DFT results

Q: What does HISS give for an As dangling bond (backed by one Al, one Ga and one In) near the interface of Al2O3 on As-terminated In0.5Ga0.5As(001) (1.0 Å into the In0.5Ga0.5As from interface 2, the lower As-terminated (001) face of In0.5Ga0.5As against Al2O3, total charge +1, reaction: As-H → bare As + H in a nearby bond) (remark: one path at one site in one model; the bonds that change differ from those named; an end point may not be fully relaxed; more than one step, with one saddle converged; not checked against measurements)?
A: The energy of the transition state relative to the neutral passivated site alone and a hole at the valence edge of In0.5Ga0.5As is 1.49 eV.